Task: estimate the PBEsol result for Y3AlN [Pm-3m].
Answer: orientationally averaged unscreened plasma frequency 3.222 eV, product of resistivity and electron mean free path, averaged over directions 22.16 10⁻¹⁶ Ω m², νH 0.200, longitudinal wave speed cL in a polycrystal 6.268 km s⁻¹, vt (polycrystal) 3.838 km s⁻¹ and Debye temperature from elastic wave velocities 456.5 K

Q: What does r2SCAN+D4+SOC give for monoclinic FrRbAg2TeSe [C2/m, monoclinic]?
A: The hole eff. mass (directional harmonic avg.) is 0.150 m0.

Task: estimate the r2SCAN result for Zr2PdCu2 [I4/mmm].
Answer: DOS within ~0.2 eV of EF 0.876 states/eV per atom, arithmetic mean of the Voigt and Reuss shear moduli 18.30 GPa, E_VRH 52.51 GPa, elastic modulus C11 131.0 GPa, elastic modulus C12 130.0 GPa and elastic modulus C13 137.9 GPa

Q: What does PBEsol give for InAlSe2 [R3m]?
A: The theoretical bandgap is 0.00 eV.

Q: What does PET-OMat-S (machine-learned potential) give for MnGa2 [P6/mmm] (remark: doubtful: it relaxed to a cell whose proportions differ from the given one's by over 8%)?
A: The elastic modulus C11 is 77.18 GPa, the elastic modulus C12 is 115.7 GPa, the elastic modulus C13 is 39.37 GPa, the elastic modulus C33 is 151.5 GPa, the elastic modulus C44 is 17.91 GPa and the highest Γ-point phonon frequency of the simulation cell is 217.8 cm-1.

Task: estimate the DD-RSH-CAM result for tetragonal B3As2Sb [I-4m2, tetragonal] (+2% equibiaxial strain in (001)).
Answer: theoretical bandgap 1.18 eV

Task: estimate the PBEsol result for orthorhombic Y2S2Se [Immm, orthorhombic].
Answer: atomic volume 26.7 Å³ per atom

Q: What does PBEsol give for monoclinic IrClBr3 [Cc, monoclinic]?
A: The DOS within ~0.2 eV of EF is 1.122 states/eV per atom and the maximum site-projected spin moment is 0.000 Bohr magnetons.